DFT results

vacancy-ordered double perovskite cesium platinum iodide(111) surface, 13.0 Å film | DFT-PBE | ionization potential 5.4 eV
Zr3TaSe8 (space group P2/m, no. 10) | r²SCAN+rVV10 | calculated electronic band gap 0.0 eV
NaMoSO(11-20) surface (space group R3m, no. 160), 6.1 Å film | AM05 (remark: doubtful: it includes the strain energy of another functional's geometry) | surface energy γ 0.3 J/m²
Cs3RbF4 (space group Pm-3m, no. 221), Ag_Rb defect, 1 in 4 | DFT-PBEsol | cell length a 5.879 Å | mean dopant-site bond length (CN = 6) 2.842 Å | relative change in mean atomic volume -0.270 %
hexagonal close-packed nickel(0001) surface, 8.2 Å film | SevenNet-0 (machine-learned potential) | surface energy γ 1.7 J/m² [experimental value: Ni (Fm-3m): mean surface energy = 2.28 J/m²]
PbCdSeS (space group I-4m2) | DFT (r2SCAN) | heat of formation -0.6 eV per atom
PtPdAuIn (space group Pmm2), (110) surface, 7.1 Å film | vdW-DF2 | DOS within ~0.2 eV of EF 0.340 states/eV per atom
Sc6TaNbO14 (space group C2, no. 5) | PBEsol0 | calculated electronic band gap 5.3 eV
RbLuSe2 (space group R-3m), K substituting for Rb, 1 in 7 | DFT-PBE | cell length a 4.161 Å | unit-cell parameter c 23.82 Å | mean dopant-site bond length (CN = 6) 3.404 Å | relative change in mean atomic volume -0.671 %
Si5GeSn4 (space group R3m) | PET-OMat-S (machine-learned potential) | Hill shear modulus 36.36 GPa | Young's modulus (Voigt–Reuss–Hill average) 89.36 GPa | elastic constant C11 108.8 GPa | elastic constant C12 32.32 GPa | elastic constant C13 23.77 GPa | elastic constant C33 116.8 GPa
zinc-blende cadmium telluride (space group F-43m, no. 216) | SevenNet-l3i5 (machine-learned potential) | K0 36 GPa [experimental value: bulk modulus = 42 GPa (cubic ZnS type, mean cation polyhedral modulus, equals crystal's by symmetry)]
FeNiB2(010) surface (space group Amm2, no. 38), 7.1 Å film | DFT-PBEsol | average nearest-neighbour interatomic distance 1.925 Å | z_max − z_min of the slab's atomic positions 5.680 Å | minimum nearest-neighbour distance 1.751 Å
Sn2SbCl(11-20) surface (space group R-3m, no. 166), 9.0 Å film | WC | surface energy γ 0.4 J/m²
Zn2Sn2AsP3 (space group C2) | MACE-MPA-0+D3(BJ) (machine-learned potential) | S-wave velocity of the polycrystalline material 2.577 km s⁻¹ | elastic-constant Debye temperature TD 301.2 K
InAlPAs(11-20) surface (space group P3m1, no. 156), 8.2 Å film | DFT-PBE | conduction band minimum below the vacuum level 3.8 eV
Cu3PTe4 (space group I-42m), Hg substituting for Cu (site 1 of 2), 1 in 12 | SevenNet-0 (machine-learned potential) (remark: doubtful: it relaxed to a cell whose proportions differ from the given one's by over 8%) | substitution energy E_sub 0.1 eV
WMoSe2Te2 (space group Pm, no. 6) | DFT-PBE (remark: doubtful: it includes the strain energy of another functional's geometry) | heat of formation -0.3 eV per atom
antimony selenide (Sb2Se3) (space group Pnma, no. 62), sheet, 2 layers | PBE+D3(BJ) | average nearest-neighbour interatomic distance 2.670 Å | out-of-plane distance between the outermost atoms 11.23 Å | average interlayer spacing 5.966 Å
Hf3ZrO8 (space group P1), neutral O vacancy (site 1 of 8), 24-atom cell | HSE06@PBE | calculated largest energy gap near the Fermi level 3.214 eV | calculated ε(lowest unoccupied) − ε(highest occupied) 2.135 eV
HfZrC2(110) surface (space group P4/mmm, no. 123), 11.6 Å film | DFT-PBEsol | surface energy γ 1.9 J/m²
4H-silicon carbide (space group P6_3mc, no. 186), B_C defect (site 1 of 2), 1 in 16 | DFT-PBEsol | cell length a 3.087 Å | unit-cell parameter c 10.17 Å | mean dopant-site bond length (CN = 4) 1.948 Å | relative change in mean atomic volume 1.373 %
TiBrCl(100) surface (space group P4/nmm, no. 129), 4.6 Å film | DFT (LDA) | net magnetization 0.7 μB per atom
hcp Al (space group P63/mmc), (10-10) surface, 4.9 Å film | revPBE | DOS within ~0.4 eV of EF 0.490 states/eV per atom
InAlSb2(11-20) surface (space group R3m, no. 160), 4.4 Å film | DFT (LDA) | conduction band minimum below the vacuum level 4.0 eV
Al4In2Te3Se3, sheet | DFT-PBE (remark: doubtful) | conduction band minimum below the vacuum level 3.7 eV
rock-salt zirconium nitride (space group Fm-3m, no. 225) | optB88-vdW | DOS within ~0.2 eV of EF 0.335 states/eV per atom | average electron speed at the Fermi level 10.19 10⁵ m/s
Ga5BAs6 (space group Pmm2, no. 25), neutral V_Ga defect (site 2 of 3), 24-atom cell, from the pure elements | DFT-PBEsol | defect formation enthalpy ΔHf 2.9 eV
bcc iron(110) surface (space group Im-3m, no. 229), 9.9 Å film | DFT-PBEsol | average nearest-neighbour interatomic distance 2.419 Å | z_max − z_min of the slab's atomic positions 7.894 Å | minimum nearest-neighbour distance 2.418 Å
MgZn2Se3 (space group P3m1, no. 156), Cd_Zn defect (site 2 of 2), 1 in 8 | HSE06@PBE | calculated largest energy gap near the Fermi level 2.402 eV | calculated ε(lowest unoccupied) − ε(highest occupied) 2.402 eV
VN (space group P63/mmc), S substituting for N, 25% S | rSCAN | DOS within ~0.4 eV of EF 0.628 states/eV per atom
Sr2OsH6 (space group Fm-3m, no. 225) | PW91 | heat of formation -0.6 eV per atom
ZrTiNb2N4(010) surface (space group C2/m, no. 12), 4.7 Å film | PET-MAD-S 1.6 (machine-learned potential) | surface energy γ 2.8 J/m²